Within r2SCAN meta-GGA, the rock-salt TaC(001) / hcp Ru(0001) junction (lower crystal first, 3:5 ratio of surface cells, max. strain 2.5%, 14° between close-packed directions of adjacent crystals) (remark: an idealized interface) is found to have an areal net Bader charge density of the lower TaC slab of 0.9 e/nm² and a net charge per unit area of the top Ru from Bader analysis of -0.9 e/nm².